Calculated properties

Within r²SCAN, TlCaP3O9 in P-6c2 is found to have a hole self-trapping energy of 0.83 eV and a position of the hole polaron level relative to the valence band edge of 2.18 eV.
The (001) facet of tetragonal scheelite BiVO4 in I41/a was studied in band alignment in G0W0 (on r2SCAN's bands), where its G0W0 ionization potential of the most stable surface equals 7.95 eV and its G0W0 electron affinity equals 4.52 eV.
Within GGA-PBE, the (10-11) facet of AlB2-type BaGa2 is found to have a surface formation energy of 0.57 J m⁻².
Within r²SCAN, Ta3S2 in P21 is found to have a ρ_calc of 10.58 g cm⁻³, a formation energy with respect to competing phases of 34 meV atom⁻¹ and an E_coh of 6.80 eV/atom.
Within r2SCAN, as-grown Ge:Ga (Ga concentration 10^19.95 cm⁻³, growth at 425 °C) is found to have a log10 hole carrier concentration (cm-3) of 19.95, an acceptor level measured from the valence-band edge of 0.00847 eV and a supersaturation Δμ of -0.376 eV.
Within r2SCAN+rVV10, the (112) facet of Cs2YbI2Cl2 in I4/mmm (remark: may be polar) is found to have a surface formation energy of 0.49 J m⁻².
Na4V2O7 in C2/c was studied in r²SCAN, where its formation energy per atom equals -2.42 eV/atom. As measured, Na4V2O7 (phase not stated) has a formation enthalpy of -3037.2 kJ/mol (298 K).
Within r²SCAN, MnAlSi in Fdd2 is found to have a formation energy per atom of -0.26 eV/atom.